Ag2Al7Ca3 in #166; RPBE; NH2 adsorption energy (RPBE): -0.88 eV